Compound  Space group  Theory  Remark  Result
P3Ru  P-1  GW (G0W0 from r2SCAN)  -  calculated energy gap 1.46 eV
Ag2Cl8RuSr  P-1  r2SCAN+rVV10  -  ΔHf -1.24 eV per atom
C6H7ClO3  Pnma  r2SCAN+rVV10  -  Vzz at the Cl nucleus 6.32 ×10²¹ V/m²; Cl quadrupolar asymmetry parameter ηQ 0.36; magnitude of the Cl quadrupole coupling constant 12.5 MHz; frequency of the uppermost Cl NQR line 6.38 MHz
Rh2SbSc  P4/mmm  DFT (r2SCAN)  -  ε″ (interband, 3 eV) 13; ε″ (interband, 5 eV) 12
RaCuSi2O6  I4/mmm  DFT (r2SCAN)  -  density-of-states mass of conduction electrons 17 m_0; effective density of states at the conduction band edge at 300 K 1.7e+21 cm^-3; E(next same-spin CB) − E(lowest CB) 1.81 eV; hole effective mass 18 m_0; density-of-states mass md* for holes 21 m_0; valence band effective density of states Nv at 300 K 2.4e+21 cm^-3
Y2Mg3Zn2  C2/m  DFT (r2SCAN)  -  bare conduction-electron plasma energy Ep 4.00 eV; smallest principal Drude plasma energy ħω_p 3.40 eV; lowest plasmon energy 12.17 eV; localized surface plasmon resonance quality factor −ε1/ε2 at 633 nm 0.66; solar absorptance of an opaque sample 32 %; luminous transmittance of a 10 nm thick film 35 %
NaAgGa2Cl8  P-3  r2SCAN+rVV10  -  electron effective mass m* 0.45 m_0
F4PdZn  I-4  DFT (r2SCAN)  elastically unstable  C11 -17.6 GPa; C12 145 GPa; C13 21.6 GPa; C33 26.5 GPa; C44 5.7 GPa; C66 15.4 GPa
LiBaHf2F11  I4/m  DFT (r2SCAN)  -  hull distance 0.0 meV atom⁻¹; atomisation energy per atom 5.78 eV per atom; ρ 6.32 g/cm3; DFT+SOC formation energy -4.038 eV per atom
O8SrV3  C2/m  r2SCAN+U  -  Weiss temperature θW 2.2 K
SbTe3Y4  Pm-3m  r2SCAN+rVV10  -  yttrium 4d density of states at the Fermi energy per eV per yttrium atom 0.81; antimony 5s density of states at the Fermi energy per eV per antimony atom 0.004; antimony 5p density of states at the Fermi energy per eV per antimony atom 0.097; tellurium 5s density of states at the Fermi energy per eV per tellurium atom 0.007; tellurium 5p density of states at the Fermi energy per eV per tellurium atom 0.072
BaBiCdSbSr  Cmc21  r2SCAN+rVV10  -  hull distance 50 meV atom⁻¹; atomisation energy per atom 3.13 eV per atom; ρ 6.04 g/cm3; DFT+SOC formation energy -0.957 eV per atom
KO8RbRe2  C2/m  DFT (r2SCAN)  -  Rb 4p orbital occupancy per atom 6.0; band center ε_4p − E_VBM of occupied Rb states -7.69 eV; K 3p orbital occupancy per atom 6.0; band center ε_3p − E_VBM of occupied K states -10.19 eV; Re 5d orbital occupancy per atom 3.9; band center ε_5d − E_VBM of occupied Re states -3.80 eV
Ag4Ga2Sr  Cmmm  DFT (r2SCAN)  -  ⟨q_Bader⟩(Sr) 1.42 e; ⟨q_Bader⟩(Ag) -0.29 e; ⟨q_Bader⟩(Ga) -0.13 e
La6As3P2Te  C2/m  r2SCAN+rVV10  -  lanthanum 5d density of states at the Fermi energy per eV per lanthanum atom 0.31; lanthanum 4f density of states at the Fermi energy per eV per lanthanum atom 0.036; arsenic 4s density of states at the Fermi energy per eV per arsenic atom 0.001; arsenic 4p density of states at the Fermi energy per eV per arsenic atom 0.052; phosphorus 3p density of states at the Fermi energy per eV per phosphorus atom 0.049; tellurium 5s density of states at the Fermi energy per eV per tellurium atom 0.001
Ba3CaRuO6  R-3c  DFT (r2SCAN)  -  ⟨q_Bader⟩(Ba) 1.53 e; ⟨q_Bader⟩(Ca) 1.51 e; ⟨q_Bader⟩(Ru) 1.72 e; ⟨q_Bader⟩(O) -1.30 e
Mg4AuGe  P4/mmm  DFT (r2SCAN)  -  ε″ (interband, 0.5 eV) 30; ε″ (interband, 0.75 eV) 34; ε″ (interband, 1 eV) 33; ε″ (interband, 1.25 eV) 21; ε″ (interband, 1.5 eV) 14; ε″ (interband, 2 eV) 7.5
Ba6ZnRu2O12  C2/m  DFT (r2SCAN)  -  magnitude of the Ru quadrupole coupling constant 36.5 MHz; frequency of the uppermost Ru NQR line 10.8 MHz
CsScF4  Pmmn  r2SCAN + spin-orbit coupling  -  magnitude of the valence-band spin splitting 0.00 meV; valence-band spin-splitting coefficient α 0.00 eV Å; energy separation of the spin-split conduction bands 0.00 meV; spin-splitting parameter α of the conduction band 0.00 eV Å
B3ScW  Cmcm  DFT (r2SCAN)  -  maximum ρλ over the transport axes 30.7 ×10⁻¹⁶ Ω m²
Y2Ir3AuGe4  P-4m2  DFT (r2SCAN)  -  maximum ρλ over the transport axes 59.2 ×10⁻¹⁶ Ω m²
I3Pu  R-3  r2SCAN+rVV10 shifted to the HSE06 gap  -  calculated blueshift of the absorption onset from the bandgap 0.12 eV; optical absorption edge at 10 μm⁻¹ (direct transitions only) 3.97 eV; direct optical absorption coefficient α at λ = 589 nm 0.00 per μm; theoretical maximum power conversion efficiency of a 0.5 μm thick solar cell from direct absorption 5.5 %
Sc3AgAl3Sn2  P-62m  DFT (r2SCAN)  -  Sc 3d orbital occupancy per atom 1.9; mean energy of the filled scandium 3d states measured from the Fermi level -1.92 eV; Ag 4d orbital occupancy per atom 9.7; mean energy of the filled silver 4d states measured from the Fermi level -6.40 eV; Al 3p orbital occupancy per atom 2.4; mean energy of the filled aluminum 3p states measured from the Fermi level -3.71 eV
Ir3RuTi4  Fmmm  DFT (r2SCAN)  -  ratio of absorption cross-section to particle volume for a small sphere suspended in water at wavelengths of 400 to 700 nm 7.9 μm²/μm³; ratio of absorption cross-section to particle volume for a small sphere suspended in water at wavelengths of 700 to 1350 nm 5.1 μm²/μm³